Calculated properties

transfer of one oxygen atom from HCOOH* to the surface, leaving CHOH*, on Mo(110) initially covered with 2.3 Cp rings/nm², surface cell area 1.75 nm² by optB88-vdW//rev-vdW-DF2 (remark: the same calculation in rev-vdW-DF2 missed its lab check on clean surfaces' barriers; the barrier may be too high, as the path starts above the reactants' lowest state; any barrier to entering the layer is left out) → energy of the transition state relative to the gas-phase reactant -1.24 eV
dissociation of adsorbed CH3F into adsorbed CH3 and F on Ru(0001) by RPBE//rev-vdW-DF2 → energy of the transition state relative to the gas-phase reactant 1.73 eV
fragmentation of surface-bound SiCl3OH into surface-bound SiCl3 and OH on the silicon-terminated (10-11) face of MoSi2 in its hexagonal form by RPBE//rev-vdW-DF2 → energy of the transition state relative to the gas-phase reactant 1.07 eV
the reaction HCOOH* → HCOO* + H* on Rh(111) precovered with 4.0 CH3C per nm², 1.01 nm² cell by r²SCAN+rVV10//rev-vdW-DF2 (remark: the same calculation in rev-vdW-DF2 missed its lab check on clean surfaces' barriers; any barrier to entering the layer is left out; the slab's lower magnetic state isn't used) → energy of the transition state relative to the gas-phase reactant -0.67 eV
elementary step CH3CH(CH3)OH* → CH3CH(CH2)OH* + H* on F-covered Ir(111) with 11.6 preadsorbed F atoms per nm², surface cell area 1.03 nm² by rev-vdW-DF2 (remark: this method missed its lab check on clean surfaces' barriers; any barrier to entering the layer is left out) → energy of the transition state relative to the gas-phase reactant -1.81 eV
decomposition of adsorbed SiI3N(C(CH3)(NCH3))(CH3) to adsorbed Me-amd and SiI3 on Ni-terminated δ-phase Ni2Si(100) (lattice parameters b < a < c), Me-amd: N,N'-dimethylacetamidinate by r²SCAN+rVV10//rev-vdW-DF2 (remark: the same calculation in rev-vdW-DF2 missed its lab check; the path may rise further; only an estimate, as no saddle converged; further bonds break past the saddle) → energy of the transition state relative to the gas-phase reactant -2.13 eV
the reaction Cu(hfac)(vtms)* → Cu(vtms)* + hfac* on Al-terminated θ-CuAl2(001) precovered with 15.9 Al per nm², 1.83 nm² cell, hfac: hexafluoroacetylacetonate, vtms: vinyltrimethylsilane, SiC5H12 by optB88-vdW//rev-vdW-DF2 (remark: the same calculation in rev-vdW-DF2 missed its lab check on clean surfaces' barriers; the saddle has no imaginary mode on a rigid slab; the surface itself rearranges) → energy of the transition state relative to the gas-phase reactant -3.19 eV, energy of the transition state less that on the clean surface, both relative to the gas 0.40 eV